Simulation summary

Task: estimate the PBE+U+D3(BJ) result for the (11-20) surface of delafossite LaCuO2 (space group R-3m) (5.7 Å film) (remark: doubtful: it includes the strain energy of another functional's geometry).
Answer: surface energy 1.1 J m⁻²

Experimentally, SiO2 (phase not stated) has a mean surface energy of 0.287 J/m².
Task: estimate the Vashishta (force field) result for a (100) slab of alpha-cristobalite SiO2 (space group P43212) (10.2 Å thick film).
Answer: surface energy 0.3 J m⁻²

Measurements on GaAs (F-43m) find a surface energy of 0.87 J/m² ((110) face, fracture energy, fracture experiments).
Task: estimate the WC result for a (11-20) slab of WZ GaAs (4.0 Å thick film) (remark: doubtful: it includes the strain energy of another functional's geometry).
Answer: surface energy 0.5 J m⁻²

Q: What does LDA give for a (11-20) slab of Cs6O2ICl (space group P-6m2) (8.1 Å thick film) (remark: doubtful: it includes the strain energy of another functional's geometry)?
A: The surface energy is 0.1 J m⁻².